{"formula": "In4Al2As3Bi3", "sg": "P3m1, No. 156", "xc": "PET-OMat-S (machine-learned potential)", "remark": "without LO-TO splitting", "highest zone-center phonon [cm⁻¹]": 258}
{"formula": "K2CdSiTe4", "sg": "I-42m", "xc": "DFT (PBEsol)", "remark": "without LO-TO splitting", "highest zone-center phonon [cm⁻¹]": 335}